Simulation summary

Task: estimate the DFT (r2SCAN) result for BaBi2Ta2O9 in I4/mmm.
Answer: absolute value of the nuclear quadrupole coupling constant of bismuth 194 MHz, highest-frequency Bi NQR line 32.4 MHz, Ta-site V<sub>zz</sub> 2.24 ×10²¹ V/m², η<sub>Q</sub>(Ta) 0.00, absolute value of the nuclear quadrupole coupling constant of tantalum 172 MHz and highest-frequency Ta NQR line 36.8 MHz

Q: What does DFT (r2SCAN) give for Ca<sub>2</sub>Ni<sub>3</sub>Ga<sub>4</sub> in Fmmm, orthorhombic?
A: The absolute value of the nuclear quadrupole coupling constant of gallium is 23.4 MHz and the highest-frequency Ga NQR line is 11.7 MHz.

Q: What does DFT (r2SCAN) give for BaSbO<sub>2</sub>Cl in Cmcm, orthorhombic?
A: The absolute value of the nuclear quadrupole coupling constant of antimony is 396 MHz, the highest-frequency Sb NQR line is 117 MHz, the O-site V<sub>zz</sub> is 6.85 ×10²¹ V/m², the η<sub>Q</sub>(O) is 0.66, the absolute value of the nuclear quadrupole coupling constant of oxygen is 4.24 MHz and the highest-frequency O NQR line is 1.19 MHz.

Q: What does DFT (r2SCAN) give for MgZr<sub>2</sub>Ru<sub>5</sub>B<sub>2</sub> in P4/mbm, tetragonal?
A: The absolute value of the nuclear quadrupole coupling constant of zirconium is 23.8 MHz, the highest-frequency Zr NQR line is 6.97 MHz, the B-site V<sub>zz</sub> is 0.24 ×10²¹ V/m², the η<sub>Q</sub>(B) is 0.40, the absolute value of the nuclear quadrupole coupling constant of boron is 0.234 MHz and the highest-frequency B NQR line is 0.120 MHz.

Q: What does r2SCAN+U give for RbK2CeCl6 in P21/c?
A: The absolute value of the nuclear quadrupole coupling constant of potassium is 1.77 MHz and the highest-frequency K NQR line is 0.968 MHz.

Q: What does r2SCAN+rVV10 give for Rb<sub>2</sub>MgU<sub>2</sub>Se<sub>6</sub> in C2/m, monoclinic?
A: The absolute value of the nuclear quadrupole coupling constant of magnesium is 1.14 MHz and the highest-frequency Mg NQR line is 0.336 MHz.

Q: What does DFT (r2SCAN) give for Mg<sub>2</sub>ZnIn in P4/mmm, tetragonal?
A: The absolute value of the nuclear quadrupole coupling constant of zinc is 1.94 MHz, the highest-frequency Zn NQR line is 0.582 MHz, the In-site V<sub>zz</sub> is -4.38 ×10²¹ V/m², the η<sub>Q</sub>(In) is 0.00, the absolute value of the nuclear quadrupole coupling constant of indium is 81.7 MHz and the highest-frequency In NQR line is 13.6 MHz.

Q: What does DFT (r2SCAN) give for Sc<sub>3</sub>ZrZn<sub>2</sub> in P4/mmm, tetragonal?
A: The absolute value of the nuclear quadrupole coupling constant of zinc is 2.54 MHz and the highest-frequency Zn NQR line is 0.762 MHz.

Q: What does r2SCAN+rVV10 give for NiV2Se4S2 in C2/m?
A: The absolute value of the nuclear quadrupole coupling constant of vanadium is 2.93 MHz, the highest-frequency V NQR line is 0.610 MHz, the S-site V<sub>zz</sub> is 4.34 ×10²¹ V/m², the η<sub>Q</sub>(S) is 0.48, the absolute value of the nuclear quadrupole coupling constant of sulfur is 7.28 MHz and the highest-frequency S NQR line is 3.77 MHz.

Task: estimate the r2SCAN+rVV10 result for Ba<sub>2</sub>Sr<sub>3</sub>CaTe<sub>6</sub> in C2/m, monoclinic.
Answer: absolute value of the nuclear quadrupole coupling constant of calcium 0.193 MHz and highest-frequency Ca NQR line 0.041 MHz

Q: What does DFT (r2SCAN) give for RbSr<sub>2</sub>Ta<sub>3</sub>O<sub>10</sub> in P4/mmm, tetragonal?
A: The absolute value of the nuclear quadrupole coupling constant of strontium is 14.7 MHz and the highest-frequency Sr NQR line is 2.44 MHz.

Q: What does r2SCAN+U+rVV10 give for (NH4)2CrF5·6H2O in P-3c1?
A: The absolute value of the nuclear quadrupole coupling constant of chromium is 2.09 MHz, the highest-frequency Cr NQR line is 1.04 MHz, the O-site V<sub>zz</sub> is -11.6 ×10²¹ V/m², the η<sub>Q</sub>(O) is 0.55, the absolute value of the nuclear quadrupole coupling constant of oxygen is 7.18 MHz and the highest-frequency O NQR line is 2.05 MHz.

Task: estimate the DFT (r2SCAN) result for Sr<sub>2</sub>Cu<sub>9</sub>Al in Cmmm, orthorhombic.
Answer: absolute value of the nuclear quadrupole coupling constant of aluminum 5.18 MHz and highest-frequency Al NQR line 1.54 MHz

Q: What does DFT (r2SCAN) give for Bi<sub>2</sub>MgPtO<sub>6</sub> in P2<sub>1</sub>/c, monoclinic?
A: The absolute value of the nuclear quadrupole coupling constant of magnesium is 3.24 MHz and the highest-frequency Mg NQR line is 0.870 MHz.

Task: estimate the DFT (r2SCAN) result for Ti2IrIn in P4/mmm.
Answer: absolute value of the nuclear quadrupole coupling constant of indium 202 MHz and highest-frequency In NQR line 33.6 MHz

Task: estimate the DFT (r2SCAN) result for Sr<sub>2</sub>Ir<sub>4</sub>InSb<sub>3</sub> in P-4m2, tetragonal.
Answer: absolute value of the nuclear quadrupole coupling constant of indium 105 MHz and highest-frequency In NQR line 17.5 MHz

Task: estimate the DFT (r2SCAN) result for Ba<sub>2</sub>NbO<sub>3</sub>N in Immm, orthorhombic.
Answer: absolute value of the nuclear quadrupole coupling constant of niobium 100 MHz, highest-frequency Nb NQR line 15.9 MHz, N-site V<sub>zz</sub> -3.07 ×10²¹ V/m², η<sub>Q</sub>(N) 0.38, absolute value of the nuclear quadrupole coupling constant of nitrogen 1.52 MHz and highest-frequency N NQR line 1.29 MHz

Task: estimate the DFT (r2SCAN) result for ScZrFe<sub>2</sub>Ge<sub>2</sub>C in Cm, monoclinic.
Answer: absolute value of the nuclear quadrupole coupling constant of zirconium 14.4 MHz, highest-frequency Zr NQR line 3.86 MHz, C-site V<sub>zz</sub> -1.67 ×10²¹ V/m² and η<sub>Q</sub>(C) 0.48

Q: What does DFT (r2SCAN) give for LaCuMg<sub>2</sub>S<sub>4</sub> in Cmcm, orthorhombic?
A: The absolute value of the nuclear quadrupole coupling constant of copper is 5.78 MHz, the highest-frequency Cu NQR line is 3.07 MHz, the Mg-site V<sub>zz</sub> is 0.32 ×10²¹ V/m², the η<sub>Q</sub>(Mg) is 0.43, the absolute value of the nuclear quadrupole coupling constant of magnesium is 1.53 MHz and the highest-frequency Mg NQR line is 0.444 MHz.

Q: What does DFT (r2SCAN) give for La<sub>3</sub>TiP<sub>5</sub> in P6<sub>3</sub>/mcm, hexagonal?
A: The absolute value of the nuclear quadrupole coupling constant of titanium is 16.3 MHz and the highest-frequency Ti NQR line is 3.49 MHz.

Task: estimate the DFT (r2SCAN) result for SrCu2SbAs in P4/nmm.
Answer: absolute value of the nuclear quadrupole coupling constant of antimony 11.7 MHz, highest-frequency Sb NQR line 3.50 MHz, As-site V<sub>zz</sub> -18.3 ×10²¹ V/m², η<sub>Q</sub>(As) 0.00, absolute value of the nuclear quadrupole coupling constant of arsenic 138 MHz and highest-frequency As NQR line 68.9 MHz

Task: estimate the DFT (r2SCAN) result for Mg2HfNi9 in R-3m.
Answer: absolute value of the nuclear quadrupole coupling constant of hafnium 1830 MHz and highest-frequency Hf NQR line 392 MHz

Task: estimate the DFT (r2SCAN) result for NbPd2Pt4 in C2/m.
Answer: absolute value of the nuclear quadrupole coupling constant of palladium 62.7 MHz and highest-frequency Pd NQR line 16.8 MHz

Task: estimate the DFT (r2SCAN) result for Ba2NiAu6Ge in R-3m.
Answer: absolute value of the nuclear quadrupole coupling constant of nickel 3.58 MHz, highest-frequency Ni NQR line 1.79 MHz, Ge-site V<sub>zz</sub> 4.48 ×10²¹ V/m², η<sub>Q</sub>(Ge) 0.00, absolute value of the nuclear quadrupole coupling constant of germanium 21.2 MHz and highest-frequency Ge NQR line 3.54 MHz

Q: What does DFT (r2SCAN) give for Cu<sub>6</sub>ScO<sub>8</sub> in Fm-3m, cubic?
A: The absolute value of the nuclear quadrupole coupling constant of scandium is 2.96 MHz, the highest-frequency Sc NQR line is 0.635 MHz, the O-site V<sub>zz</sub> is -10.5 ×10²¹ V/m², the η<sub>Q</sub>(O) is 0.17, the absolute value of the nuclear quadrupole coupling constant of oxygen is 6.47 MHz and the highest-frequency O NQR line is 1.93 MHz.

Task: estimate the r2SCAN+rVV10 result for beta-silver cadmium iodide in I-42m, tetragonal.
Answer: absolute value of the nuclear quadrupole coupling constant of iodine 363 MHz and highest-frequency I NQR line 96.3 MHz

Task: estimate the DFT (r2SCAN) result for MgPd8In2 in C2/m.
Answer: absolute value of the nuclear quadrupole coupling constant of indium 87.7 MHz and highest-frequency In NQR line 14.4 MHz

Task: estimate the DFT (r2SCAN) result for CuNbO3F in P-1.
Answer: absolute value of the nuclear quadrupole coupling constant of niobium 47.1 MHz, highest-frequency Nb NQR line 7.84 MHz, F-site V<sub>zz</sub> 8.67 ×10²¹ V/m² and η<sub>Q</sub>(F) 0.68

Task: estimate the DFT (r2SCAN) result for Ca2AuZnN in P21/m.
Answer: absolute value of the nuclear quadrupole coupling constant of nitrogen 1.53 MHz and highest-frequency N NQR line 1.33 MHz

Task: estimate the DFT (r2SCAN) result for TiTa<sub>2</sub>Si<sub>6</sub> in C222, orthorhombic.
Answer: absolute value of the nuclear quadrupole coupling constant of tantalum 385 MHz and highest-frequency Ta NQR line 79.0 MHz

Q: What does DFT (r2SCAN) give for BaCaAl4O8 in P-31m?
A: The absolute value of the nuclear quadrupole coupling constant of calcium is 1.56 MHz, the highest-frequency Ca NQR line is 0.335 MHz, the Al-site V<sub>zz</sub> is 0.50 ×10²¹ V/m², the η<sub>Q</sub>(Al) is 0.00, the absolute value of the nuclear quadrupole coupling constant of aluminum is 1.79 MHz and the highest-frequency Al NQR line is 0.537 MHz.

Task: estimate the DFT (r2SCAN) result for Co<sub>2</sub>Ni<sub>3</sub>As<sub>2</sub> in Ibam, orthorhombic.
Answer: absolute value of the nuclear quadrupole coupling constant of arsenic 53.1 MHz and highest-frequency As NQR line 27.3 MHz